BiSbS₃ [Cm, no. 8]
functional: LDA
remark: doubtful: it includes the strain energy of another functional's geometry
formation energy: -0.4 eV per atom

Nb₅CN₄ [R-3m, no. 166]
functional: WC
calculated band gap: 0.0 eV